formula	case	theory	remark	result
a-HfO₂ (6.7 OH/nm²)	reaction C4H10N* + H2O → BuNH2 + OH* at a full inhibitor layer of butylamine (bound by BuNH2 + OH* → C4H10N* + H2O; 4.2 per nm²), surface cell area 1.19 nm², p = 10 Pa	transition-state theory on rev-vdW-DF2//r2SCAN+rVV10	r2SCAN+rVV10 missed its lab check on layers' densities and losses; a higher saddle may lie on the way; a lower path may exist; an unconfirmed saddle; one patch of a glass that a learned potential made; with estimated vibrations	log10 of the net rate per site in s⁻¹, ignoring competing reactions (150 °C) -0.4; log10 of the net rate per site in s⁻¹, ignoring competing reactions (250 °C) 0.2; log10 of the net rate per site in s⁻¹, ignoring competing reactions (350 °C) 0.8; log10 of the net rate per site in s⁻¹, ignoring competing reactions (450 °C) 1.1
clean ruthenium (0001) surface	reaction Ru(dmbd)(CO)3 → Ru(dmbd)(CO)2* + CO* (Ru(dmbd)(CO)3 = tricarbonyl(2,3-dimethylbutadiene)ruthenium) at a full inhibitor layer of (dimethylamino)trimethylsilane (bound by SiMe3(NMe2) → SiC5H14N* + ½ H2; 1.9 per nm²), less one molecule per cell,, surface cell area 1.57 nm², p = 10 Pa	transition-state theory on r2SCAN+rVV10	not checked against measurements; from a constrained structure, not a true saddle; the product can fall back, so it assumes a further step that takes 1 s; with estimated vibrations	log10 of the net rate per site in s⁻¹, ignoring competing reactions (150 °C) 3.8; log10 of the net rate per site in s⁻¹, ignoring competing reactions (250 °C) 3.2; log10 of the net rate per site in s⁻¹, ignoring competing reactions (350 °C) 2.7
Cu2O(100) with 5.6 bridging OH per nm² (a model of copper's native oxide)	reaction OH* + BuSH → SBu* + H2O (BuSH = butanethiol), 1.43 nm² cell, gas at 10 Pa	transition-state theory on r2SCAN+rVV10	this method missed its lab check on sticking probabilities	log10 of the net rate per site in s⁻¹, ignoring competing reactions (150 °C) 1.9; log10 of the net rate per site in s⁻¹, ignoring competing reactions (250 °C) 1.4; log10 of the net rate per site in s⁻¹, ignoring competing reactions (350 °C) 1.1; log10 of the net rate per site in s⁻¹, ignoring competing reactions (450 °C) 0.9
bare W(110)	reaction Hf(NMe2)4 → Hf(NMe2)3* + NMe2* (Hf(NMe2)4 = tetrakis(dimethylamido)hafnium) at a full inhibitor layer of N,N-dimethylaniline (bound by PhNMe2 → C8H10N* + ½ H2; 2.0 per nm²), 1.48 nm² cell, gas at 10 Pa	transition-state theory on optB88-vdW//r2SCAN+rVV10	not checked against measurements; from a constrained structure, not a true saddle; the final products' energy is unknown; with estimated vibrations	log10 of the net rate per site in s⁻¹, ignoring competing reactions (150 °C) -31.3; log10 of the net rate per site in s⁻¹, ignoring competing reactions (250 °C) -26.7; log10 of the net rate per site in s⁻¹, ignoring competing reactions (350 °C) -23.5
a-Ta₂O₅ (4.7 OH/nm²)	reaction O-H* + Ru(EtCp)2 → O-Ru(EtCp)* + EtCpH (Ru(EtCp)2 = bis(ethylcyclopentadienyl)ruthenium) at a full inhibitor layer of trimethoxy(propyl)silane (bound by Si(nPr)(OMe)3 + H* → SiC5H13O2* + CH4O; 1.6 per nm²), less one molecule per cell,, surface cell area 1.27 nm², p = 10 Pa	transition-state theory on HSE06-D3(BJ)//r2SCAN+rVV10	not checked against measurements; from a constrained structure, not a true saddle; one patch of a glass that a learned potential made; the product can fall back, so it assumes a further step that takes 1 s; the slab has a lower form; with estimated vibrations	log10 of the net rate per site in s⁻¹, ignoring competing reactions (150 °C) -12.6; log10 of the net rate per site in s⁻¹, ignoring competing reactions (250 °C) -10.1; log10 of the net rate per site in s⁻¹, ignoring competing reactions (350 °C) -7.8
clean copper (111) surface	reaction [C6H13S]* + HfCp(NMe2)3 → NMe2* + [C6H13S]Hf(C5H5)(NMe2)2 (HfCp(NMe2)3 = (cyclopentadienyl)tris(dimethylamido)hafnium) at a full inhibitor layer of hexanethiol (bound by HexSH → C6H13S* + ½ H2; 6.1 per nm²), surface cell area 1.48 nm², p = 10 Pa	transition-state theory on rev-vdW-DF2//r2SCAN+rVV10	not checked against measurements; a structure isn't fully relaxed; a surface atom is drawn up, over an unknown barrier; from a constrained structure, not a true saddle; the final products' energy is unknown; with estimated vibrations	log10 of the net rate per site in s⁻¹, ignoring competing reactions (150 °C) -38.4; log10 of the net rate per site in s⁻¹, ignoring competing reactions (250 °C) -31.6; log10 of the net rate per site in s⁻¹, ignoring competing reactions (350 °C) -26.9
wurtzite CoO(0001) with 5.7 bridging OH per nm² (a model of cobalt's native oxide)	reaction Ru(tmm)(CO)3 → Ru(tmm)(CO)2* + CO (Ru(tmm)(CO)3 = tricarbonyl(trimethylenemethane)ruthenium) at a full inhibitor layer of acetic acid (bound by AcOH + OH* → C2H3O2* + H2O; 5.7 per nm²), less one molecule per cell,, 1.40 nm² cell, gas at 10 Pa	transition-state theory on HSE06-D3(BJ)//r2SCAN+rVV10	not checked against measurements; with estimated vibrations	log10 of the net rate per site in s⁻¹, ignoring competing reactions (150 °C) -20.8; log10 of the net rate per site in s⁻¹, ignoring competing reactions (250 °C) -16.9; log10 of the net rate per site in s⁻¹, ignoring competing reactions (350 °C) -14.3
clean cobalt (0001) surface	reaction [C2H3O2]* + Hf(NMe2)4 → NMe2* + [C2H3O2]Hf(NMe2)3* (Hf(NMe2)4 = tetrakis(dimethylamido)hafnium) at a full inhibitor layer of acetic acid (bound by AcOH → C2H3O2* + ½ H2; 6.8 per nm²), surface cell area 1.47 nm², p = 10 Pa	transition-state theory on r2SCAN+rVV10	not checked against measurements; from a constrained structure, not a true saddle; the final products' energy is unknown; with estimated vibrations	log10 of the net rate per site in s⁻¹, ignoring competing reactions (150 °C) -35.3; log10 of the net rate per site in s⁻¹, ignoring competing reactions (250 °C) -29.6; log10 of the net rate per site in s⁻¹, ignoring competing reactions (350 °C) -25.6
clean molybdenum (110) surface	reaction [C4H7O]* + Mo(CO)6 → [C4H7O]Mo(CO)5* + CO at a full inhibitor layer of butanal (bound by butanal → C4H7O* + ½ H2; 5.9 per nm²), surface cell area 1.54 nm², p = 10 Pa	transition-state theory on r2SCAN+rVV10	not checked against measurements; from a constrained structure, not a true saddle; the final products' energy is unknown; with estimated vibrations	log10 of the net rate per site in s⁻¹, ignoring competing reactions (150 °C) -47.3; log10 of the net rate per site in s⁻¹, ignoring competing reactions (250 °C) -38.9; log10 of the net rate per site in s⁻¹, ignoring competing reactions (350 °C) -33.2
amorphous SiO₂ substrate (OH coverage 4.1 nm⁻²) on which Mo(CO)₆ has reacted to give surface-bound Mo(CO)₅ and free CO	reaction Mo(CO)5* + H2 → Mo(CO)5(H2) (which leaves the surface), surface cell area 1.45 nm², p = 10 Pa	transition-state theory on HSE06-D3(BJ)//r2SCAN+rVV10	not checked against measurements; one patch of a glass that a learned potential made; the slab has a lower form	log10 of the net rate per site in s⁻¹, ignoring competing reactions (150 °C) -1.3; log10 of the net rate per site in s⁻¹, ignoring competing reactions (250 °C) 0.5; log10 of the net rate per site in s⁻¹, ignoring competing reactions (350 °C) 1.3; log10 of the net rate per site in s⁻¹, ignoring competing reactions (450 °C) 1.8
a-Si₃N₄ with 4.3 NH₂/nm² and 4.3 NH/nm²	reaction [C5H7O2]* + Ru(C6H6)(chd) → [C5H7O2]Ru(C6H6)* + chd (Ru(C6H6)(chd) = (benzene)(1,3-cyclohexadiene)ruthenium) at a full inhibitor layer of acetylacetone (enol) (bound by Hacac + NH2* → C5H7O2* + NH3; 3.4 per nm²), surface cell area 1.16 nm², p = 10 Pa	transition-state theory on optB88-vdW//r2SCAN+rVV10	not checked against measurements; from a constrained structure, not a true saddle; its edge-sharing tetrahedra may be unusually reactive; one patch of a glass that a learned potential made; the products lie above the transition state; the slab has a lower form; with estimated vibrations	log10 of the net rate per site in s⁻¹, ignoring competing reactions (150 °C) -27.9; log10 of the net rate per site in s⁻¹, ignoring competing reactions (250 °C) -22.2; log10 of the net rate per site in s⁻¹, ignoring competing reactions (350 °C) -18.4
clean TiN(100)	reaction Ru(tmm)(CO)3 → Ru(tmm)(CO)2* + CO* (Ru(tmm)(CO)3 = tricarbonyl(trimethylenemethane)ruthenium) at a full inhibitor layer of ethanol (bound by EtOH → C2H5O* + ½ H2; 6.7 per nm²), surface cell area 1.78 nm², p = 10 Pa	transition-state theory on r2SCAN+rVV10	not checked against measurements; its electronic state is in doubt; the product can fall back, so it assumes a further step that takes 1 s; with estimated vibrations	log10 of the net rate per site in s⁻¹, ignoring competing reactions (150 °C) -25.9; log10 of the net rate per site in s⁻¹, ignoring competing reactions (250 °C) -21.9; log10 of the net rate per site in s⁻¹, ignoring competing reactions (350 °C) -20.4